r2SCAN+SOC run on Y2RuPt3Ga4 (P-4m2, tetragonal) finished: density of states within about 0.4 eV of the Fermi energy = 0.472 states/eV per atom
DFT-LDA run on Mo3Al2C (P4_132, cubic), Ge(C), 1 in every 4 substituted finished: density of states within about 0.4 eV of the Fermi energy = 0.637 states/eV per atom
r2SCAN meta-GGA run on Ru2PO5 (I4_1/amd, tetragonal) finished: density of states within about 0.4 eV of the Fermi energy = 0.174 states/eV per atom
MGGAC run on Ti5Si3 (P63/mcm), Bi substituting for Si, 1 in 18 finished: density of states within about 0.4 eV of the Fermi energy = 0.655 states/eV per atom
BLYP run on BaIr2B2 (I4/mmm) finished: density of states within about 0.4 eV of the Fermi energy = 0.277 states/eV per atom
HSEsol run on Ba5La3S8 (R-3m) finished: density of states within about 0.4 eV of the Fermi energy = 0.267 states/eV per atom
HSE06 hybrid DFT run on Sr3Ag8In3 (C2/m) finished: density of states within about 0.4 eV of the Fermi energy = 0.399 states/eV per atom
r2SCAN meta-GGA run on YSc2Cu (Cmcm), neutral Cu-on-Sc antisite, 32-atom cell finished: density of states within about 0.4 eV of the Fermi energy = 1.006 states/eV per atom
r2SCAN meta-GGA run on Sc2ZnAl (P4/mmm), Y substituting for Sc, 6.25% Y finished: density of states within about 0.4 eV of the Fermi energy = 0.565 states/eV per atom
DFT-LDA run on Cu14ZnSn (Amm2, orthorhombic), neutral V(Cu) (site 5 of 7), calculated in a cell of 48 atoms finished: density of states within about 0.4 eV of the Fermi energy = 0.289 states/eV per atom
r2SCAN+SOC run on Mo4Pt3Ag (Cmm2), neutral N interstitial, 32-atom cell finished: density of states within about 0.4 eV of the Fermi energy = 0.596 states/eV per atom
BEEF-vdW run on HfZr5N6 (P-6m2, hexagonal), neutral V(N) (site 1 of 3), calculated in a cell of 48 atoms finished: density of states within about 0.4 eV of the Fermi energy = 0.297 states/eV per atom